Calculated properties

Formula, Space group, Case, Method, Remark, ΔHf [eV per atom]
orthorhombic MgLa3S, "Pmmm, No. 47", -, r²SCAN+rVV10, doubtful: it includes the strain energy of another functional's geometry, -0.88
triclinic Al3SiCP2N, "P1, No. 1", -, PBEsol, -, -0.40
rhombohedral CaLa2ZrO6, "R3, No. 146", -, r2SCAN, -, -3.69
monoclinic NbW2S3Te2Se, "Cm, No. 8", -, HSE06+D3(BJ), doubtful: it includes the strain energy of another functional's geometry, -0.71
Mg4NiRhRu2Sb4, I222, -, r2SCAN, doubtful: it includes the strain energy of another functional's geometry, -0.41
monoclinic Ru7Si2O12, "C2/c, No. 15", -, LDA, -, -1.23
rhombohedral V3W2C2N3, "R3m, No. 160", -, r2SCAN, -, -0.48
tetragonal Ni7GeAs2, "I4/mmm, No. 139", -, MACE-MPA-0 (machine-learned potential), -, -0.25
NiAs-type IrSn, -, -, r2SCAN, -, -0.27
cubic LaMn3O4, "Pm-3n, No. 223", -, HSE06, -, -2.01
rhombohedral NaNdSe2, "R-3m, No. 166", -, SevenNet-0 (machine-learned potential), -, -1.70
tetragonal LiHg2TlS4, "I-42m, No. 121", -, HSE06, -, -0.46
trigonal TiPt2S3Se3, "P3m1, No. 156", -, SCAN+rVV10, -, -0.79
rhombohedral Cd4Mg3S2Se5, "R3m, No. 160", -, PET-OMat-S (machine-learned potential), -, -0.82
Ca3Mg6BiSb2As3, P31m, -, PBEsol, -, -0.78
tetragonal NbRu5Si4, "P4/mmm, No. 123", -, PET-OMat-S (machine-learned potential), -, -0.56
monoclinic Hf2S2SeTe, "Cm, No. 8", -, LDA, doubtful: it includes the strain energy of another functional's geometry, -1.37
trigonal BaAl2Zr2O8, "P-3, No. 147", -, SevenNet-l3i5 (machine-learned potential), -, -3.08
WRe2S4Se2, P-6m2, -, rev-vdW-DF2, -, -0.43
rhombohedral Sr2TiBiSe6, "R-3, No. 148", -, PET-OMat-S (machine-learned potential), -, -1.08
trigonal Ge2Sn4Se5Te, "P3m1, No. 156", -, r2SCAN, -, -0.30
hexagonal Ti2PtPdGa2, "P-6m2, No. 187", -, RPA@r²SCAN, -, -0.79
Ca4Ir2Co2AlGa, C2, -, r2SCAN, doubtful: it includes the strain energy of another functional's geometry, -0.38
orthorhombic ZrNbZn6, "Cmmm, No. 65", Cmmm order, MACE-MPA-0 (machine-learned potential), -, -0.22
Zr2Ni2GeSb, I-42d, -, PBEsol, -, -0.76
PtIrCu2Al6, P3m1, -, r2SCAN, -, -0.67
GeC, P-4m2, -, RPA@r²SCAN, -, 1.00
monoclinic MnTiVO4, "Cm, No. 8", -, r2SCAN, -, -2.63
monoclinic C14H12F4At2N2, "P21/c, No. 14", -, rVV10, -, -0.30
hexagonal PdPtNi6, "P-6m2, No. 187", spins ferromagnetic, r²SCAN-L, -, 0.01
monoclinic Cd2HgSe2Te, "Cm, No. 8", -, r2SCAN, -, -0.52
CdSn2As2, R-3m, -, PBEsol, -, -0.07